{"formula": "Al6As8GaIn", "sg": "No. 1", "xc": "PBE+D3(BJ)", "remark": "doubtful: it includes the strain energy of another functional's geometry", "enthalpy of mixing ΔH_mix from the Cc end members GaAl3As4 and InAl3As4 [meV atom⁻¹]": 1.648}